Computed values

gaseous Sc(SMe)3, name: tris(methanethiolato)scandium / ωB97X-D3(BJ) / shortest central atom–ligand distance d(Sc–S) 2.350 Å / longest center-to-ligand Sc–S distance 2.383 Å / smallest angle subtended at scandium by two bonded sulfur atoms 116 deg / maximum S-Sc-S angle 124 deg